Calculated properties

crystal, symmetry, system, theory, result
TcNi2B2, Pmmm, "(114) surface, no spin", r2SCAN, E_surf 2.2 J m⁻²
rhombohedral Ba1 F6 Si1, "R-3m, #166", -, "diffusion Monte Carlo on cohesion (with LDA's fixed nodes, against r²SCAN+rVV10)", cohesive energy correction ΔE_coh from diffusion quantum Monte Carlo -0.03 eV per atom